* IrBe (P-6m2): r2SCAN bulk elastic modulus 254 GPa
* ordered In0.5Al0.5Cl2 (P2_1/c): r2SCAN bulk elastic modulus 10 GPa
* Lu2Ti2O5Se2 (R3m): r2SCAN bulk elastic modulus 55 GPa
* Cu6PtO8 (P-1): r2SCAN+U bulk elastic modulus 127 GPa
* KZr2O2N (R-3m): r2SCAN bulk elastic modulus 145 GPa
* YAu3Zn2 (P-3m1): r2SCAN bulk elastic modulus 107 GPa
* La5Ni2PtGa2Si3BrF (P3m1): r2SCAN+rVV10 bulk elastic modulus 74 GPa
* La3RuIr2In3 (P-62m): LDA bulk elastic modulus 112 GPa
* AuIn3As2Te2 (P-4m2): r2SCAN+rVV10 bulk elastic modulus 54 GPa
* CaAcSi2 (Amm2): r2SCAN bulk elastic modulus 58 GPa
* KLa3Hf4Sb2Te2O24 (P-3): r2SCAN bulk elastic modulus 89 GPa
* GeSi3C4 (P-43m): r2SCAN+rVV10 bulk elastic modulus 220 GPa